DFT results

formula & space group & theory & remark & formation energy [eV/atom] \\
\hline
Nb₃Ti₂HfCN₅ & Cm, no. 8 & PW91 & doubtful: it includes the strain energy of another functional's geometry & -1.34 \\